Computed values

When Fe2Co2PtNi (space group Amm2, #38) is calculated with revPBE, the net magnetic moment is 1.6 μB/atom.
We ran rev-vdW-DF2 on MgCdO2 (space group P4/nmm, #129) and found that its formation energy is -2.0 eV/atom.
When Sn2GeSi3N8 (space group Pm, #6) is calculated with HSE06@PBE, the calculated smallest direct gap is 3.282 eV.
When an isolated sheet of Sn2ZrTe4Se2 is calculated with r2SCAN, the formation energy is -0.5 eV/atom.
We ran PBE on Al3P2As (space group P3m1) (remark: without LO-TO splitting) and found that its highest zone-center phonon frequency is 455 cm-1.
When CuCoPtNi (space group Pmmm, #47) is calculated with EAM (force field), the volume is 12 Å³/atom.
When Ga3PAs2 (space group P3m1, #156) is calculated with PBEsol, the volume is 22 Å³/atom.
When AgAuS (space group Fddd, #70) is calculated with PBE, the calculated smallest direct gap is 1.254 eV.
We ran PBEsol on yellow-phase CsPbI3 ([001], [010] shear strain component = +1.2%) and found that its energy relative to the unstrained cell is 0.140 meV/atom and its shear stress is 0.085 GPa.
When Cs2LiTe3 (space group Cmcm, #63) is calculated with PBEsol (remark: doubtful), the density of states within about 0.4 eV of the Fermi level is 0.418 states/eV per atom.
We ran GLLB-SC on BaPbO3 (space group Imma, #74) ([100] axis strained by -1.5%, remaining dimensions unchanged) and found that its calculated smallest direct gap is 0.445 eV.
When ZrNb2N3 (space group Immm, #71) (under biaxial strain of +1% in the (001) plane) is calculated with r2SCAN, the volume is 11 Å³/atom.